| crystal | space group | system | method | remark | result |
|---|---|---|---|---|---|
| Ni3Sn2Sb2 | Cm | (010) surface, 8.1 Å film | r2SCAN+rVV10 | - | work function 4.6 eV |
| cubic lead polonide (PbPo) | Fm-3m | (001) face, 6.6 Å film | r²SCAN | - | ionization energy 4.5 eV |
| Ba2LaFeO6 | Fm-3m | Zr substituting for La, 1 in 4 | vdW-DF2 | - | cell spin magnetic moment 13 Bohr magnetons; maximum local spin moment 2.662 Bohr magnetons |
| orthorhombic NbHf3CN2 | Imm2 | (100) face, 11.1 Å film | HSE | - | D(E) averaged from about 0.2 eV below to about 0.2 eV above EF 0.389 states/eV per atom |
| monoclinic Al5Ga3PAs7 | Pm | neutral As vacancy defect (site 7 of 7), 32-atom cell | r²SCAN | - | maximum local spin moment 0.138 Bohr magnetons |
| K2YSbTe4 | P2/m | - | DD-r2SCANH | - | computed largest Eg near the Fermi energy 1.962 eV; computed electronic gap between occupied and empty levels 1.962 eV |
| CoPTe | P21/c | - | r²SCAN | doubtful: the gap is so narrow that the bands may be crossed or inverted | computed minimum vertical band gap 0.514 eV |
| trigonal molybdenum hemicarbide (Mo2C) | P-31m | Mo-site Co, 1 in 18 | DFT-LDA | - | D(E) averaged from about 0.4 eV below to about 0.4 eV above EF 0.657 states/eV per atom |
| TaWRu6 | P4/mmm | - | r²SCAN | - | D(E) averaged from about 0.4 eV below to about 0.4 eV above EF 0.977 states/eV per atom |
| hexagonal scandium tin nitride (Sc3SnN2) | P6_3/mmc | neutral Sn self-interstitial, 36-atom cell, from the pure elements | r²SCAN | - | defect formation energy 6.0 eV |
| Sr-åkermanite (distrontium magnesium disilicate) | P-42_1m | - | mBJ | doubtful | directionally averaged hole effective mass (harmonic mean) 4.375 m_e |
| TaIrCoAl | P4mm | - | HISS | - | D(E) averaged from about 0.4 eV below to about 0.4 eV above EF 0.404 states/eV per atom |
| Mg3Pt12Bi | P4/mmm | neutral Pt vacancy (site 5 of 5), 32-atom cell, from the pure elements | PET-OMAD-S (machine-learned potential) | - | defect formation energy 0.8 eV |
| tetragonal yttrium scandium zirconium antimonide (YSc2ZrSb2) | I4mm | - | SCAN+rVV10 | - | D(E) averaged from about 0.2 eV below to about 0.2 eV above EF 0.971 states/eV per atom |
| orthorhombic Ba4AsBr5 | Immm | (100) face, 4.9 Å film | r²SCAN | - | E_surf 0.3 J/m^2 |
| rhombohedral magnesium scandium bismuth oxide (Mg2ScBiO6) | R3 | Bi-site Sn, 1 in 4 | mBEEF | - | cell spin magnetic moment 1 Bohr magnetons; maximum local spin moment 0.136 Bohr magnetons |